Computed values

ordered SnS0.5Se0.5 (R-3m)
functional: MACE-MPA-0 (machine-learned potential)
mean atomic volume: 26.4 A^3/atom

PtNiGeSi (Pm)
functional: DFT-PBE
E_f: -0.37 eV atom⁻¹